Calculated properties

compound; space group; functional; computed band gap Eg [eV]
Tl₂Si₂O₇; #12; HSE06; 2.60